Calculated properties

With SevenNet-l3i5 (machine-learned potential), we obtain for Co4Cu3Ni (space group Immm) (remark: without LO-TO splitting) an ω_max(Γ) of 284 cm-1.